Crystal	Case	Method	Remark	Energy of molecular adsorption, with negative values meaning bound [eV]
amorphous Si3N4, surface groups: 4.3 NH2/nm² + 4.3 NH/nm²	H2O adsorbed on a full inhibitor layer of pivalic acid (bound by tBuCOOH + NH2* → C5H9O2* + NH3; 3.4 per nm²), 1.16 nm² surface unit cell	r2SCAN+rVV10	this method missed its lab check on layers' densities and losses; one patch of a glass that a learned potential made; the slab has a lower form	-0.46
amorphous SiO2 with 4.1 OH per nm²	pyrrole adsorbed, 1.45 nm² cell	r2SCAN+rVV10	not checked against measurements; one patch of a glass that a learned potential made; the reference surface relaxed to a lower form; the slab has a lower form	-0.90
amorphous HfO2 surface bearing 6.7 OH groups per nm²	H2O adsorbed on a full inhibitor layer of acetylacetone (enol) (bound by Hacac + OH* → C5H7O2* + H2O; 3.3 per nm²), 1.19 nm² surface unit cell	optB88-vdW//r2SCAN+rVV10	r2SCAN+rVV10 missed its lab check on layers' densities and losses; one patch of a glass that a learned potential made	-0.89
pristine Ru(0001)	(benzene)(1,3-cyclohexadiene)ruthenium adsorbed on a full inhibitor layer of acetylacetone (enol) (bound by Hacac → C5H7O2* + ½ H2; 2.5 per nm²), 1.57 nm² surface unit cell	optB88-vdW//r2SCAN+rVV10	not checked against measurements	-1.02
amorphous Ta2O5 with 4.7 OH per nm²	HfCl4 adsorbed on a full inhibitor layer of aniline (bound by aniline + OH* → C6H6N* + H2O; 3.9 per nm²), less one molecule per cell,, 1.27 nm² cell	HSE06-D3(BJ)//r2SCAN+rVV10	not checked against measurements; one patch of a glass that a learned potential made; the slab has a lower form	-1.25
pristine Pt(111)	bis(dimethylamino)dimethylsilane adsorbed, 1.07 nm² surface unit cell	RPBE//r2SCAN+rVV10	not checked against measurements; its electronic state is in doubt	0.90
pristine W(110)	NH3 adsorbed on a full inhibitor layer of (dimethylamino)trimethylsilane (bound by SiMe3(NMe2) → SiC5H14N* + ½ H2; 2.0 per nm²), 1.48 nm² surface unit cell	RPBE//r2SCAN+rVV10	r2SCAN+rVV10 missed its lab check on layers' densities and losses; includes a rearrangement of the surface	-0.01
pristine Mo(110)	methanesulfonic acid adsorbed, 1.12 nm² surface unit cell	rev-vdW-DF2//r2SCAN+rVV10	this method missed its lab check on desorption; a lower, reacted state exists	-0.99
amorphous TiO2 surface bearing 4.1 OH groups per nm²	tetrakis(dimethylamido)hafnium adsorbed on a full inhibitor layer of acetylacetone (enol) (bound by Hacac + OH* → C5H7O2* + H2O; 2.0 per nm²), 1.46 nm² surface unit cell	rev-vdW-DF2//r2SCAN+rVV10	not checked against measurements; one patch of a glass that a learned potential made	-0.80
pristine Cu(111)	1-octanethiol adsorbed, 1.48 nm² surface unit cell	rev-vdW-DF2//r2SCAN+rVV10	this method missed its lab check on desorption	-1.28
amorphous Al2O3 surface bearing 7.2 OH groups per nm²	bis(ethylbenzene)molybdenum adsorbed on a full inhibitor layer of acetic acid (bound by AcOH + OH* → C2H3O2* + H2O; 5.4 per nm²), less one molecule per cell,, 1.11 nm² surface unit cell	HSE06-D3(BJ)//r2SCAN+rVV10	not checked against measurements; one patch of a glass that a learned potential made; the reference layer relaxed to a lower form; the slab has a lower form	-0.72
bare TiN(100)	bis(ethylcyclopentadienyl)ruthenium adsorbed on a full inhibitor layer of pyridine (bound by pyridine → C5H4N* + ½ H2; 4.5 per nm²), 1.78 nm² cell	r2SCAN+rVV10	not checked against measurements	-0.70